With binary-encounter-Bethe (BEB) theory on G0W0 levels//ωB97X-D3(BJ), we obtain for gaseous TaCl4(hfac) (name: tetrachloro(hexafluoroacetylacetonato)tantalum) (remark: not checked against measurements) a total electron-impact ionization cross section at 100 eV of 34.2 Å², a total electron-impact ionization cross section at 200 eV of 28.8 Å², a total electron-impact ionization cross section at 500 eV of 17.8 Å² and a total electron-impact ionization cross section at 1000 eV of 11.1 Å².

With binary-encounter-Bethe (BEB) theory on Hartree-Fock orbitals with an ωB97M-V threshold, we obtain for gaseous MoCl5(OSiMe3) (name: pentachloro(trimethylsiloxo)molybdenum) (remark: not checked against measurements) a total electron-impact ionization cross section at 100 eV of 30.7 Å², a total electron-impact ionization cross section at 200 eV of 24.2 Å², a total electron-impact ionization cross section at 500 eV of 14.1 Å² and a total electron-impact ionization cross section at 1000 eV of 8.52 Å².

Calculations on gaseous SiH3(OEt) (name: ethoxysilane) with binary-encounter-Bethe (BEB) theory on G0W0 levels//ωB97X-D3(BJ) (remark: not checked against measurements) yield a total electron-impact ionization cross section at 100 eV of 11.3 Å², a total electron-impact ionization cross section at 200 eV of 8.97 Å², a total electron-impact ionization cross section at 500 eV of 5.25 Å² and a total electron-impact ionization cross section at 1000 eV of 3.18 Å².